Computed values

r2SCAN predicts that orthorhombic Cu2CdSiS4 (Ama2) has a density of states within about 0.4 eV of the Fermi level of 0.213 states/eV per atom.
MACE-MPA-0 (machine-learned potential) predicts that trigonal Co2NiPt3 (P3m1) has a lowest optical phonon at the zone centre (negative if imaginary) of 33.00 cm⁻¹.
LDA predicts that Sb3Te4 (R-3m) (on the lattice of Sb3Se4) has a density of states within about 0.2 eV of the Fermi level of 0.388 states/eV per atom.
HSE06 predicts that FeIrNi6 (P4/mmm) (remark: doubtful) has a volume of 11.6 Å³/atom.